{"formula": "gas-phase protolysis Ni(Me-amd)2 + HCOOH → Ni(Me-amd)(HCOO) + HMe-amd", "case": "HMe-amd: N,N'-dimethylacetamidine, Me-amd: N,N'-dimethylacetamidinate", "xc": "transition-state theory with Eckart tunneling on ωB97M-V//ωB97X-D3(BJ)", "remark": "this method missed its lab check on rates; spin-contaminated; overstated, as the saddle lies below the reactants", "log10 k_HPL at 100 °C (k in cm³/molecule/s)": -10.1, "log10 k_HPL at 200 °C (k in cm³/molecule/s)": -11.0, "log10 k_HPL at 300 °C (k in cm³/molecule/s)": -11.6, "log10 k_HPL at 400 °C (k in cm³/molecule/s)": -12.0}
{"formula": "VOCl₃ + SiH₂Cl₂ → VH(O)Cl₂ + SiHCl₃ (gas-phase ligand exchange)", "xc": "transition-state theory with Eckart tunneling on PW6B95-D3(BJ)//ωB97X-D3(BJ)", "remark": "not checked against measurements", "log10 k_HPL at 100 °C (k in cm³/molecule/s)": -27.9, "log10 k_HPL at 200 °C (k in cm³/molecule/s)": -25.2, "log10 k_HPL at 300 °C (k in cm³/molecule/s)": -23.4, "log10 k_HPL at 400 °C (k in cm³/molecule/s)": -22.2}
{"formula": "GeH₃CH₂CH₃ + Zn(C₂H₅)₂ → GeH₂(CH₂CH₃)₂ + ZnH(C₂H₅) (gas-phase ligand exchange)", "xc": "transition-state theory with Eckart tunneling on ωB97M-V//ωB97X-D3(BJ)", "remark": "not checked against measurements", "log10 k_HPL at 100 °C (k in cm³/molecule/s)": -35.6, "log10 k_HPL at 200 °C (k in cm³/molecule/s)": -31.5, "log10 k_HPL at 300 °C (k in cm³/molecule/s)": -28.7, "log10 k_HPL at 400 °C (k in cm³/molecule/s)": -26.8}
{"formula": "SiHBr₃ + BH₃ → SiH₂Br₂ + BH₂Br (gas-phase ligand exchange)", "xc": "transition-state theory with Eckart tunneling on ωB97M-V//ωB97X-D3(BJ)", "remark": "not checked against measurements", "log10 k_HPL at 100 °C (k in cm³/molecule/s)": -20.7, "log10 k_HPL at 200 °C (k in cm³/molecule/s)": -19.2, "log10 k_HPL at 300 °C (k in cm³/molecule/s)": -18.1, "log10 k_HPL at 400 °C (k in cm³/molecule/s)": -17.3}
{"formula": "protonolysis reaction WF₄I₂(g) + HI(g) → WF₃I₃(g) + HF(g)", "xc": "transition-state theory with Eckart tunneling on PBE0-D3(BJ)//ωB97X-D3(BJ)", "remark": "the same calculation in ωB97M-V missed its lab check on rates", "log10 k_HPL at 100 °C (k in cm³/molecule/s)": -29.0, "log10 k_HPL at 200 °C (k in cm³/molecule/s)": -25.6, "log10 k_HPL at 300 °C (k in cm³/molecule/s)": -23.4, "log10 k_HPL at 400 °C (k in cm³/molecule/s)": -21.8}
{"formula": "gas-phase H₂O activation by Ru(CH₂CHCHCH₂)(CO)₂ through oxidative addition to yield RuH(CH₂CHCHCH₂)(OH)(CO)₂", "xc": "transition-state theory with Eckart tunneling on r2SCAN-D4//ωB97X-D3(BJ)", "remark": "the same calculation in ωB97M-V missed its lab check on rates; part of the path wasn't followed, so the barrier may be higher; may be far slower at low pressure", "log10 k_HPL at 100 °C (k in cm³/molecule/s)": -25.9, "log10 k_HPL at 200 °C (k in cm³/molecule/s)": -23.3, "log10 k_HPL at 300 °C (k in cm³/molecule/s)": -21.6, "log10 k_HPL at 400 °C (k in cm³/molecule/s)": -20.4}
{"formula": "gas-phase silylation Ti(N(CH3)2)2Cl2 + Si2H6 → Ti(N(CH3)2)(SiH3)Cl2 + SiH3N(CH3)2", "xc": "transition-state theory with Eckart tunneling on r2SCAN-D4//ωB97X-D3(BJ)", "remark": "not checked against measurements", "log10 k_HPL at 100 °C (k in cm³/molecule/s)": -32.1, "log10 k_HPL at 200 °C (k in cm³/molecule/s)": -28.8, "log10 k_HPL at 300 °C (k in cm³/molecule/s)": -26.6, "log10 k_HPL at 400 °C (k in cm³/molecule/s)": -25.0}